Crystal & Space group & Case & Theory & Remark & ¹¹⁵In isotropic hyperfine constant [MHz] & Axial hyperfine parameter b for indium-115 (with A∥ = a + 2b) [MHz] \\
\hline
bixbyite In2O3 & Ia-3 & vacancy of In, charge +2, spin 3/2, on the In site with 6 O at a mean 2.19 Å, about C2 symmetry, nucleus: In with 6 O at 2.15 to 2.24 Å, 4.79 Å from the atom with the most spin & DD-PBE0 on HSE06 geometries & a lower, rearranged state exists; the state is in doubt; the ground state is unsure; the isotropic part lacks core polarization & -5.53 & -0.14 \\
InGaZnO4 & P2/m & F on O's site next to Li on Zn's site, Ga and Zn ordered in rows, charge +2, spin 1, on the O site with 3 In and 1 Zn at a mean 2.12 Å, about C1 symmetry, nucleus: In with 6 O at 2.14 to 2.23 Å, 4.56 Å from the atom with the most spin & DD-PBE0 on HSE06 geometries & the isotropic part lacks core polarization & -14.2 & 0.23 \\